DFT results

Within BLYP, gallium incorporated on the silicon sublattice in cubic BaSi2 (1 in 16) (remark: doubtful: it includes the strain energy of another functional's geometry) is found to have a substitution energy of -0.31 eV.

Within HSE06 hybrid DFT, hexagonal Ti6MnP2 (P-62m) is found to have a density of states within about 0.2 eV of the Fermi level of 0.794 states/eV per atom.